Ga₇Mo₈O₃₂Rh (space group Fmm2, #42)
functional: r²SCAN+U
crystal density: 6.08 g/cc
energy above the convex hull of competing phases: 16 meV/atom

NiO (space group Fm-3m), (100) surface
functional: RPBE
RPBE adsorption energy of O: 1.18 eV
RPBE adsorption energy of Cl: -0.67 eV
ΔE_O* − ΔE_Cl* (RPBE): 1.85 eV

Be₂CuGaTe₄ (space group I4̄2m, #121)
functional: DFT-r2SCAN
B_0: 57 GPa

α-tellurium(IV) oxide, (112) facet
functional: r²SCAN+U+rVV10
E_surf: 0.71 J m⁻²

AuCd₂₄Hg₇Te₃₂ (space group P4̄3m, #215)
functional: r²SCAN+rVV10
crystal density: 6.31 g/cc
energy above the convex hull of competing phases: 18 meV/atom
E_coh per atom: 2.30 eV atom⁻¹
total DOS at the Fermi energy: 0.21 per eV per atom

KPdSn₃ (space group I4mm, #107), (112) facet
functional: RPBE
remark: on the Pd side of (112), C next to Pd, O to K and Sn
RPBE dissociative adsorption energy of CO₂ (adjacent fragments): 0.21 eV

RuY₂ (space group I4/mcm, #140), (100) facet
functional: DFT-r2SCAN
r2SCAN molecular adsorption energy of CH₄: -0.08 eV

Cu₂S₃SiTeZn (space group Cm, #8)
functional: r²SCAN+rVV10
crystal density: 4.71 g/cc
energy above the convex hull of competing phases: 48 meV/atom
E_coh per atom: 3.83 eV atom⁻¹